Calculated properties

amorphous Ta68Zr18Al14 oxide; r²SCAN+rVV10 (remark: a learned potential made the glass); mean Born charge (Al): 3.28 e; mean Born charge (O): -2.40 e; mean Born charge (Ta): 5.91 e; mean Born charge (Zr): 5.41 e